{"formula": "single Au adatom on monolayer WS2", "xc": "rev-vdW-DF2", "remark": "the same calculation in r2SCAN+rVV10 missed its lab check on barriers", "hopping barrier along the easiest diffusion direction [eV]": 0.060}